DFT results

In4AlP3SbAs (space group Cm, no. 8)
functional: PBEsol
ΔE_mix vs. Imm2 In4AlP3As2 and Imm2 In4AlP3Sb2: 2.662 meV per atom